Simulation summary

LAK on r²SCAN geometries predicts that an In atom (bonded to 5 O; 3.67 Å from the defect) at an O vacancy holding one H (charge +1; as H on metal; the missing O was bonded to 1 In, 1 Ga and 2 Zn; nearest metals Ga at 1.8 Å, Zn at 2.0 Å, Zn at 2.4 Å, In at 2.6 Å and Zn at 3.5 Å) in amorphous 2:1:3 indium-gallium-zinc oxide (remark: such values missed their lab check, which had only other elements; a learned potential made the glass) has a ¹¹⁵In NMR quadrupolar coupling parameter C_Q of 369 MHz.
r2SCAN gives an In atom (with a share of the trapped electrons; neighbours O at 2.13 and 2.27 Å; H at 2.34 Å; nearest metal Zn at 2.58 Å; 2.34 Å from the defect) at an O vacancy holding one H (charge -1; as H on metal; the missing O was bonded to 2 In and 2 Zn; nearest metals Zn at 1.7 Å, Zn at 1.9 Å, In at 2.7 Å, In at 2.7 Å and Ga at 3.2 Å) in amorphous InGaZnO4 (cooled at 270 K/ps) (remark: such values missed their lab check, which had only other elements; a learned potential made the glass; metals trap two of the electrons, and in HSE06 such forms are almost never as stable as charge +1; includes a lasting rearrangement of the glass) a ¹¹⁵In NMR quadrupolar coupling parameter C_Q of -566 MHz and a η (EFG) of 0.39.
LAK on r²SCAN geometries predicts that an In atom (bonded to 4 O; to 5 O without the defect; 2.70 Å from the defect) at an O vacancy holding two H (charge +2; as one H on metal and a hydroxyl; the missing O was bonded to 4 In; nearest metals In at 2.0 Å, In at 2.3 Å, In at 2.4 Å, In at 2.7 Å and In at 3.6 Å) in amorphous 2:1:1 indium-gallium-zinc oxide (remark: such values missed their lab check, which had only other elements; a learned potential made the glass) has a ¹¹⁵In NMR quadrupolar coupling parameter C_Q of -251 MHz.
r2SCAN gives an In atom (bonded to 5 O; 3.19 Å from the defect) at interstitial H (charge -1; as H on metal; nearest metals In at 1.9 Å, In at 2.0 Å, In at 2.9 Å, In at 3.0 Å and In at 3.2 Å) in glassy In2O3 (remark: such values missed their lab check, which had only other elements; a learned potential made the glass; usually not the lowest form at this charge; the sign means little, as η is near 1) a ¹¹⁵In NMR quadrupolar coupling parameter C_Q of 156 MHz and a η (EFG) of 0.99.
HSE06 on r²SCAN geometries gives an In atom (bonded to 6 O; 3.48 Å from the defect) at interstitial H (charge -1; as H on metal; nearest metals In at 1.8 Å, Ga at 2.2 Å, Ga at 2.7 Å, Zn at 3.1 Å and In at 3.1 Å) in amorphous In-Ga-Zn oxide (In:Ga:Zn = 1:2:1) (remark: such values missed their lab check, which had only other elements; a learned potential made the glass; usually not the lowest form at this charge) a ¹¹⁵In NMR quadrupolar coupling parameter C_Q of 105 MHz.
LAK on r²SCAN geometries predicts that an In atom (bonded to 6 O; 2.82 Å from the defect) at interstitial H (charge -1; as a hydroxyl; nearest metals In at 2.6 Å, In at 2.7 Å, Ga at 2.8 Å, In at 2.8 Å and In at 3.0 Å) in amorphous In-Ga oxide (In:Ga = 1:1) (remark: such values missed their lab check, which had only other elements; a learned potential made the glass; the structure isn't a minimum in HSE06; metals trap two of the electrons, and in HSE06 such forms are almost never as stable as charge +1; includes a lasting rearrangement of the glass) has a ¹¹⁵In NMR quadrupolar coupling parameter C_Q of -155 MHz.
r²SCAN with semicore states gives an In atom (bonded to 6 O at 2.13 to 2.34 Å) (the higher in coupling of 2 such) in amorphous 5:1:3 indium-gallium-zinc oxide (melt-quench model no. 2, without defects) (remark: such values missed their lab check, which had only other elements; a learned potential made the glass) a ¹¹⁵In NMR quadrupolar coupling parameter C_Q of 156 MHz.
LAK on r²SCAN geometries predicts that an In atom (bonded to 5 O; 3.19 Å from the defect) at an O vacancy (charge +2; the missing O was bonded to 2 In and 1 Ga; nearest metals In at 2.1 Å, In at 2.2 Å, Ga at 2.2 Å, In at 3.2 Å and In at 3.9 Å) in amorphous In-Ga-Zn oxide (In:Ga:Zn = 4:1:1) (remark: such values missed their lab check, which had only other elements; a learned potential made the glass) has a ¹¹⁵In NMR quadrupolar coupling parameter C_Q of 183 MHz.